Task: estimate the DFT (r2SCAN) result for orthorhombic ordered Sn0.5Ge0.5O2 in Cmmm, no. 65 (+1.5% axial strain in the [010] direction).
Answer: energy relative to the unstrained cell 2.971 meV/atom and uniaxial stress, positive in tension 6.297 GPa

Q: What does PET-OMat-S+D3(BJ) (machine-learned potential) give for KLaNBr in R3m (+0.8% biaxial strain in the (11-20) plane)?
A: The energy relative to the unstrained cell is 0.740 meV/atom and the mean in-plane stress, positive in tension is 0.596 GPa.

Q: What does PET-MAD-S 1.6 (machine-learned potential) give for hexagonal As1 Ni1 Pd1 in P-62m, no. 189 (uniaxial strain ∥ [11-20]: +3.6%, transverse dimensions constant)?
A: The energy relative to the unstrained cell is 10.11 meV/atom and the uniaxial stress, positive in tension is 6.231 GPa.

Task: estimate the rigid-ion Morse (force field) result for cubic ordered Mg0.75Zn0.25O in Pm-3m, no. 221 (-1.6% equibiaxial strain in (001)).
Answer: energy relative to the unstrained cell 5.315 meV/atom and mean in-plane stress, positive in tension -5.908 GPa

Q: What does SevenNet-0 (machine-learned potential) give for VO2 in I4/mmm (+2% uniaxial strain along [001])?
A: The energy relative to the unstrained cell is 1.087 meV/atom and the uniaxial stress, positive in tension is 0.701 GPa.

Q: What does MACE-MPA-0 (machine-learned potential) give for sulvanite Cu3NbS4 in P-43m, no. 215 (+1% axial strain in the [001] direction)?
A: The energy relative to the unstrained cell is 0.555 meV/atom and the uniaxial stress, positive in tension is 0.828 GPa.

Task: estimate the PET-OMat-S (machine-learned potential) result for CdZn2O3 in Cm (+3.6% biaxial strain in the (001) plane, other dimensions held).
Answer: energy relative to the unstrained cell 25.35 meV/atom and mean in-plane stress, positive in tension 7.565 GPa

Task: estimate the PBE+D3(BJ) result for trigonal Mo1 Se1 Te1 in P3m1, no. 156 (-0.75% equibiaxial strain in (0001)).
Answer: energy relative to the unstrained cell 1.579 meV/atom and mean in-plane stress, positive in tension -1.454 GPa

Task: estimate the DFT-PBE result for monoclinic ordered Ga0.75Al0.25N in Cm, no. 8 (+3% biaxial strain parallel to (001), zero out-of-plane strain).
Answer: energy relative to the unstrained cell 25.08 meV/atom and mean in-plane stress, positive in tension 11.10 GPa

Q: What does PET-OMat-S (machine-learned potential) give for tetragonal Co3 Fe2 Ga1 in P4/mmm, no. 123 (-3% equibiaxial strain in (100))?
A: The energy relative to the unstrained cell is 11.71 meV/atom and the mean in-plane stress, positive in tension is -5.050 GPa.

Task: estimate the PET-OMat-S+D3(BJ) (machine-learned potential) result for a sheet of Bi2 Te3 (isotropic in-plane strain of -1%).
Answer: energy relative to the unstrained cell 1.236 meV/atom and mean in-plane stress, positive in tension -0.613 N/m

Q: What does DFT (LDA) give for trigonal C2 Si1 Ti1 in P3m1, no. 156 (-1% equibiaxial strain in (0001))?
A: The energy relative to the unstrained cell is 2.166 meV/atom and the mean in-plane stress, positive in tension is -2.976 GPa.

Task: estimate the PW91 result for orthorhombic ordered Ta0.5Nb0.5VO5 in Amm2, no. 38 (+2% equibiaxial strain in (001)).
Answer: energy relative to the unstrained cell 6.697 meV/atom and mean in-plane stress, positive in tension 3.284 GPa

Task: estimate the DFT-PBEsol result for CdHg3Se4 in P-43m (-0.5% biaxial strain in the (001) plane).
Answer: energy relative to the unstrained cell 0.150 meV/atom and mean in-plane stress, positive in tension -0.173 GPa

Q: What does MACE-MPA-0 (machine-learned potential) give for rock-salt NbC (-3% equibiaxial strain in (111))?
A: The energy relative to the unstrained cell is 36.50 meV/atom and the mean in-plane stress, positive in tension is -17.47 GPa.

Q: What does SevenNet-0 (machine-learned potential) give for cubic Cs2 Ge1 I6 in Fm-3m, no. 225 (-1.2% axial strain in the [110] direction)?
A: The energy relative to the unstrained cell is 0.146 meV/atom and the uniaxial stress, positive in tension is -0.087 GPa.